Calculated properties

When gaseous ZrH2F2 (name: difluorodihydridozirconium) is calculated with binary-encounter-Bethe (BEB) theory on G0W0 levels//ωB97X-D3(BJ) (remark: not checked against measurements), the k_iz (Maxwellian, T_e = 2 eV) is 1.2e-16 m³/s, the k_iz (Maxwellian, T_e = 3 eV) is 1.1e-15 m³/s, the k_iz (Maxwellian, T_e = 5 eV) is 8.4e-15 m³/s and the k_iz (Maxwellian, T_e = 10 eV) is 4.7e-14 m³/s.
When gaseous GeMeBr (name: bromo(methyl)germanium) is calculated with binary-encounter-Bethe (BEB) theory on G0W0 levels//ωB97X-D3(BJ) (remark: not checked against measurements), the k_iz (Maxwellian, T_e = 2 eV) is 5.3e-16 m³/s, the k_iz (Maxwellian, T_e = 3 eV) is 3.8e-15 m³/s, the k_iz (Maxwellian, T_e = 5 eV) is 2.2e-14 m³/s and the k_iz (Maxwellian, T_e = 10 eV) is 9.9e-14 m³/s.